When the (100) face of HfAsP [P4/nmm, tetragonal] (film thickness 14.3 Å) is calculated with HISS, the mean density of states in a window of roughly ±0.2 eV centred on E<sub>F</sub> is 0.243 states/eV per atom.

When the (110) face of Ru<sub>2</sub>Al<sub>3</sub> [I4/mmm, tetragonal] (film thickness 6.5 Å) is calculated with optB88-vdW, the mean density of states in a window of roughly ±0.2 eV centred on E<sub>F</sub> is 0.550 states/eV per atom.

When a slab cut parallel to the (100) plane of W<sub>2</sub>Pt<sub>4</sub>Ni<sub>3</sub> (thickness: approx. 8 Å, indexing: ordered cell, substitution: Pd for outermost Ni) is calculated with DFT-HSE06, the mean density of states in a window of roughly ±0.2 eV centred on E<sub>F</sub> is 0.444 states/eV per atom.

We ran DFT-r2SCAN on TiCoAl4 [Amm2] and found that its mean density of states in a window of roughly ±0.2 eV centred on E<sub>F</sub> is 0.556 states/eV per atom.

We ran DFT-r2SCAN on Ca<sub>3</sub>Zn<sub>2</sub>Ge<sub>4</sub> [C2/m, monoclinic] and found that its mean density of states in a window of roughly ±0.2 eV centred on E<sub>F</sub> is 0.182 states/eV per atom.

We ran DFT-r2SCAN on the (100) face of LaTiPt<sub>2</sub>Zn [I-4m2, tetragonal] (film thickness 8.1 Å) and found that its mean density of states in a window of roughly ±0.2 eV centred on E<sub>F</sub> is 1.052 states/eV per atom.

We ran DFT-r2SCAN on bcc Cr and found that its mean density of states in a window of roughly ±0.2 eV centred on E<sub>F</sub> is 0.605 states/eV per atom and its average electron speed at the Fermi level is 5.631 10⁵ m/s.

We ran DFT-PBEsol on TiWN2 [P3m1] and found that its mean density of states in a window of roughly ±0.2 eV centred on E<sub>F</sub> is 0.606 states/eV per atom.

We ran DFT-r2SCAN on the (101) face of BaMn<sub>2</sub>Bi<sub>2</sub> [I4/mmm, tetragonal] (film thickness 8.6 Å) (remark: not the ground state) and found that its mean density of states in a window of roughly ±0.2 eV centred on E<sub>F</sub> is 0.356 states/eV per atom, its spin polarization near the Fermi level is -40.50 % and its largest local spin magnetic moment μ<sub>spin</sub> is 4.569 Bohr magnetons.

When the (001) face of MoPd<sub>12</sub> [Im-3, cubic] (film thickness 7.3 Å) is calculated with TM, the mean density of states in a window of roughly ±0.2 eV centred on E<sub>F</sub> is 1.118 states/eV per atom.

We ran DFT-HSE06 on the (001) face of TiRh [Cmcm, orthorhombic] (film thickness 8.5 Å) and found that its mean density of states in a window of roughly ±0.2 eV centred on E<sub>F</sub> is 0.469 states/eV per atom.

We ran mTASK on Pd<sub>3</sub>Zn<sub>2</sub>Al<sub>2</sub> [R-3m, rhombohedral] and found that its mean density of states in a window of roughly ±0.2 eV centred on E<sub>F</sub> is 0.222 states/eV per atom.

We ran DFT-HSE06 on AgCu8 [R-3] and found that its mean density of states in a window of roughly ±0.2 eV centred on E<sub>F</sub> is 0.233 states/eV per atom.

When a two-dimensional (2D) nanosheet of TaSn<sub>2</sub>SSe<sub>5</sub> [Cm, monoclinic] (number of layers: 2) is calculated with rVV10, the mean density of states in a window of roughly ±0.2 eV centred on E<sub>F</sub> is 0.221 states/eV per atom.

When a slab cut parallel to the (001) plane of HfCoAl<sub>2</sub> (thickness: approx. 13 Å, indexing: ordered cell, substitution: Sn for outermost Al) is calculated with DFT-HSE06, the mean density of states in a window of roughly ±0.2 eV centred on E<sub>F</sub> is 0.474 states/eV per atom.

When the (100) surface of BaAu2AgGa [I-4m2] (8.9 Å film) is calculated with r2SCAN+SOC (remark: doubtful), the mean density of states in a window of roughly ±0.2 eV centred on E<sub>F</sub> is 0.416 states/eV per atom.

We ran vdW-DF-cx on Ba<sub>3</sub>Pd<sub>2</sub>Ga<sub>2</sub> [Immm, orthorhombic] and found that its mean density of states in a window of roughly ±0.2 eV centred on E<sub>F</sub> is 0.596 states/eV per atom.

We ran SOGGA on the (101) face of ScCr<sub>2</sub>Ga<sub>4</sub> [I4/mmm, tetragonal] (film thickness 3.9 Å) and found that its mean density of states in a window of roughly ±0.2 eV centred on E<sub>F</sub> is 0.900 states/eV per atom and its largest local spin magnetic moment μ<sub>spin</sub> is 0.001 Bohr magnetons.

We ran DFT-PBEsol on the (100) face of beta-BiFeO<sub>3</sub> [Pnma, orthorhombic] (film thickness 5.5 Å) (remark: not the ground state) and found that its mean density of states in a window of roughly ±0.2 eV centred on E<sub>F</sub> is 0.607 states/eV per atom and its spin polarization near the Fermi level is -67.34 %.

When HfPdZn<sub>2</sub> [F-43m, cubic] is calculated with DFT-PBEsol, the mean density of states in a window of roughly ±0.2 eV centred on E<sub>F</sub> is 0.397 states/eV per atom and the average electron speed at the Fermi level is 4.860 10⁵ m/s.

We ran DFT-HSE06 on the (11-20) face of BaPdGe<sub>2</sub> [R-3m, rhombohedral] (film thickness 12.8 Å) and found that its mean density of states in a window of roughly ±0.2 eV centred on E<sub>F</sub> is 0.344 states/eV per atom.

When the (10-10) face of La<sub>6</sub>IrSn<sub>2</sub> [P-62m, hexagonal] (film thickness 22.0 Å) is calculated with HISS, the mean density of states in a window of roughly ±0.2 eV centred on E<sub>F</sub> is 0.735 states/eV per atom.

We ran r2SCAN+SOC on the (100) face of SrPd<sub>2</sub>Au<sub>4</sub> [I4/mmm, tetragonal] (film thickness 3.5 Å) and found that its mean density of states in a window of roughly ±0.2 eV centred on E<sub>F</sub> is 0.650 states/eV per atom.

We ran DFT-r2SCAN on the (001) surface of LaIrGe2 [Cmcm] (4.4 Å film) and found that its mean density of states in a window of roughly ±0.2 eV centred on E<sub>F</sub> is 0.609 states/eV per atom.